First-principles data

r2SCAN gives TlLa5S8 [I-4] a magnetic moment of 0.00 μB/atom.
r2SCAN+rVV10 predicts that Bi1 N4 Pb1 U4 [P4/mmm, No. 123] has a maximum local moment m_max of 1.41 μ_B, a saturation magnetization of 0.37 T, a magnitude of the spin polarization at the Fermi level of 84 % and a min(E_non-FM) − E_FM of 24 meV per magnetic atom.
r2SCAN+rVV10 predicts that Br4 Cl1 Cs1 La2 [I4/mcm, No. 140] has a ΔH_f of -2.15 eV atom⁻¹.
r2SCAN predicts that ZrFe2P2 [I4/mmm] (no spin) has a shear modulus G of 134 GPa and a Young's modulus of elasticity of 335 GPa.